Simulation summary

According to DFT (r2SCAN), Hf2Ge [I4/mcm, No. 140] ([100] axis strained uniaxially by +1.5%) (remark: doubtful) has a density of states within about 0.2 eV of the Fermi level of 0.315 states/eV per atom.
According to B1WC, In5P3S3 [Pmm2] has a calculated band gap of 1.74 eV.
At the DFT-PBEsol level, ZrAuIn [F-43m, No. 216] shows a volume of 22.1 Å³ per atom.
At the hybrid DFT (HSE06) level, VNiSi [C2/m, No. 12] shows a formation energy of -0.46 eV per atom.
At the hybrid DFT (HSE06) level, zinc-blende ZnTe shows a calculated band gap of 2.24 eV. As measured, it has a band gap of 2.26 eV (bulk).
At the MS-PBEl level, CaZrP2O8 [P-3m1, No. 164] shows a hole mass (harmonic mean over directions) of 2.554 m_e.
According to r²SCAN+rVV10, La2Co4SbAs3 [Amm2, No. 38] has a net magnetic moment of 0.39 μB per atom.
At the DFT-PBEsol level, Pb2HfTiO6 [Imm2, No. 44] (remark: without LO-TO splitting) shows a highest zone-center phonon frequency of 789 cm⁻¹.
According to DFT (r2SCAN), Ba2SrPbS4 [P2/m, No. 10] has a highest zone-centre vibration of the computed cell of 237.1 cm⁻¹.
At the hybrid DFT (HSE06) level, CdZn6S7 [R3m] shows a calculated smallest direct gap of 2.759 eV.
According to optB88-vdW, BaMg5P4 [P-3m1, No. 164] (remark: without LO-TO splitting) has a highest zone-center phonon frequency of 347 cm⁻¹.
At the HSEsol level, SrPdZn [P-6m2] shows a volume of 23.6 Å³ per atom.